Task: estimate the r2SCAN+rVV10//rev-vdW-DF2 result for the dissociation of adsorbed CH2CO into adsorbed CH2C and O on Ru(0001) (remark: the same calculation in rev-vdW-DF2 missed its lab check).
Answer: activation barrier from the adsorbed reactant 1.10 eV and energy of the transition state relative to the gas-phase reactant -1.25 eV

Task: estimate the rev-vdW-DF2 result for the reaction CHCC* → CH* + C2* on Mo(321) (remark: this method missed its lab check).
Answer: activation barrier from the adsorbed reactant 0.76 eV